Calculated properties

compound; system; theory; remark; result
wurtzite BeO doped with 41.7% Zn on the cation sites; zero external stress, random alloy modelled by one Be₂₈Zn₂₀O₄₈ SQS, no domain walls; PBEsol; "not checked against measurements; uncertain, as one strain is very soft"; "piezoelectric constant d33 4.1 pm/V; piezoelectric constant d31 -2.1 pm/V; piezoelectric constant d15 -3.4 pm/V"
the reaction SiH2I2* → SiH2I* + I* on Si-terminated TaSi2(10-12); -; r2SCAN+rVV10//rev-vdW-DF2; "the same calculation in rev-vdW-DF2 missed its lab check; it probably has a faster way to split"; "activation barrier from the adsorbed reactant 0.10 eV; energy of the transition state relative to the gas-phase reactant -1.05 eV"